Calculated properties

DFT-r2SCAN run on In4Au8YCe3 (No. 166) (remark: the magnetic order is undecided) finished: net magnetic moment μ = 0.0 Bohr magnetons per atom
DFT-r2SCAN run on UFeGa5 (P4/mmm) finished: net magnetic moment μ = 0.0 Bohr magnetons per atom
DFT-r2SCAN run on Sc2WO6 (P42/mnm) finished: net magnetic moment μ = 0.0 Bohr magnetons per atom
r2SCAN+rVV10 run on InBiTe (No. 164) finished: net magnetic moment μ = 0.0 Bohr magnetons per atom
r2SCAN+rVV10 run on X2-Sc2SiO5 (No. 15) finished: net magnetic moment μ = 0.0 Bohr magnetons per atom
HSE06+D3 run on InAsS3 (No. 36) finished: net magnetic moment μ = 0.0 Bohr magnetons per atom
DFT-r2SCAN run on VPaB4 (No. 55) finished: net magnetic moment μ = 0.0 Bohr magnetons per atom
DFT-HSE06 run on SnHgCu2TeS3 (No. 8) finished: net magnetic moment μ = 0.0 Bohr magnetons per atom